When Ba2PuO2(AsO4)2 [C2/m] is calculated with r2SCAN, the minimum arsenic–oxygen bond distance d$_{min}$ is 1.66 Å, the minimum plutonium–oxygen bond distance d$_{min}$ is 1.75 Å and the minimum barium–oxygen bond distance d$_{min}$ is 2.63 Å. When Ba2Pd2Zn [C2/c] is calculated with r2SCAN, the Bader partial charge averaged over Ba sites is 1.12 e, the Bader partial charge averaged over Pd sites is -1.01 e and the Bader partial charge averaged over Zn sites is -0.22 e. When Fe3(O2)4(PO4)2 [P-1] is calculated with r²SCAN+U+rVV10, the B/G is 2.07, the longitudinal sound velocity is 3.49 km/s, the transverse acoustic velocity is 1.89 km/s, the mean sound velocity v$_m$ is 2.11 km/s, the Θ$_D$ is 263 K and the minimal lattice thermal conductivity (k$_{min}$) is 0.71 W/(m·K). When vacancy-ordered double perovskite TiRb$_2$Cl$_6$ is calculated with r²SCAN+rVV10, the Rb-site V$_{zz}$ is 0.00 ×10²¹ V/m², the Ti-site V$_{zz}$ is 0.00 ×10²¹ V/m², the Cl-site V$_{zz}$ is 7.47 ×10²¹ V/m², the Cl quadrupolar asymmetry parameter η$_Q$ is 0.00, the unsigned quadrupole coupling constant (QCC) of Cl is 14.8 MHz and the maximum chlorine nuclear quadrupole resonance (NQR) frequency is 7.38 MHz. When the Ti-Ta-Zn compound Ti$_3$TaZn [C2/m] is calculated with r2SCAN, the density of states at the Fermi level is 0.87 per eV per atom. When C$_6$H$_8$Cl$_2$CuN$_2$ [C2/m] is calculated with HSE06, the calculated smallest valence-to-conduction band separation at the same k-point is 3.34 eV. We ran r²SCAN+rVV10 on CeYbAgTe3 [Cmcm] and found that its minimum silver–tellurium bond distance d$_{min}$ is 2.77 Å, its minimum cerium–tellurium bond distance d$_{min}$ is 3.19 Å and its minimum ytterbium–tellurium bond distance d$_{min}$ is 3.20 Å. We ran r2SCAN on the lithium zirconium sulfide Li$_4$ZrS$_4$ [C2/m] and found that its VB1–VB2 splitting is 0.34 eV. When WHgO$_3$F$_2$ [P2$_1$/m] is calculated with HSE06, the calculated band gap is 4.8 eV. We ran r²SCAN+rVV10 on ordered SnTe$_{0.25}$Se$_{0.75}$ [Pm] and found that its ⟨V$_{Bader}$⟩(Sn) is 24.5 Å^3, its ⟨V$_{Bader}$⟩(Te) is 36.4 Å^3 and its ⟨V$_{Bader}$⟩(Se) is 30.8 Å^3. When the V-Ni-Ir compound VNiIr [Cm] is calculated with r2SCAN, the magnitude of m$_s$(V) with SOC is 0.24 μ_B. We ran r²SCAN+rVV10 shifted to the HSE06 gap on the sodium platinum telluride Na$_2$PtTe$_2$ [Cmc2$_1$] and found that its real part of the refractive index for E ∥ a at 589 nm is 4.48, its refractive index for 589 nm light polarised parallel to the b-axis is 3.09 and its refractive index at 589 nm for light polarized along c is 3.62. We ran r2SCAN on the lithium hafnium tin sulfide LiHfSnS$_4$ [Imma] and found that its minimum lithium–sulfur bond distance d$_{min}$ is 2.45 Å, its minimum hafnium–sulfur bond distance d$_{min}$ is 2.53 Å and its minimum tin–sulfur bond distance d$_{min}$ is 2.67 Å. We ran r²SCAN+rVV10 shifted to the HSE06 gap on CsPbPuS3 [P21/m] and found that its calculated E$_{onset}$ − E$_g$ is 0.30 eV, its photon energy at which the direct absorption coefficient reaches 10 μm⁻¹ is 3.39 eV, its direct absorption coefficient at 589 nm is 0.058 per μm and its ideal solar cell efficiency η (thickness L = 0.5 μm, direct absorption) is 15.4 %. We ran r2SCAN on the Ba-Rh-Au compound Ba$_3$RhAu [P2$_1$/m] and found that its Drude plasma energy ħΩ_p is 2.06 eV, its root mean square (RMS) electron velocity on the Fermi surface is 3.78 ×10⁵ m/s, its ρλ is 47.0 ×10⁻¹⁶ Ω m², its minimum plasma frequency is 1.49 eV, its largest principal value of ω$_p$ is 2.30 eV and its ρλ along the most favorable axis is 39.0 ×10⁻¹⁶ Ω m². When the V-W-Ni-Ir compound VWNiIr [Pmmm] is calculated with r2SCAN, the stiffness matrix element C$_{44}$ is 175 GPa, the stiffness matrix element C$_{55}$ is 182 GPa and the stiffness matrix element C$_{66}$ is 223 GPa.